Calculated properties

## clean monoclinic ZrO2(-111) slab, surface Zr atom (bonded to 5 O, and to F of the adsorbate; 0.7 Å below the adsorbate-free surface's top heavy atom) beside the adsorbed product of the step WF5* → WF4* + F* (earlier: WF6 dissociates at its bond to F), coverage 0.75 per nm²
r²SCAN ΔSCF on r²SCAN+rVV10 geometries results
remark: its lab check passed, but had no case like this; its calibration, in a metal, may not carry over; the product may have lower forms; less sure for a transition metal in a compound
Zr 3d5/2 core ionization energy (relative to the vacuum level of the surface with no adsorbate, calibrated using one experimental peak): 186.73 eV